Within DFT (r2SCAN), the (20-21) surface of hexagonal nickel nitride (nonmagnetic calculation) is found to have a vacuum work function of 4.7 eV.